{"compound": "Nb2Cr3Mo", "space_group": "R-3m", "method": "optB88-vdW", "remark": "doubtful: it includes the strain energy of another functional's geometry", "excess enthalpy over a mechanical mixture of Fd-3m NbCr₂ and Fd-3m NbMo₂ [meV atom⁻¹]": 21.92}
{"compound": "NbCrMo", "space_group": "Imma", "method": "rSCAN", "remark": "doubtful: it includes the strain energy of another functional's geometry", "excess enthalpy over a mechanical mixture of Fd-3m NbCr₂ and Fd-3m NbMo₂ [meV atom⁻¹]": 30.05}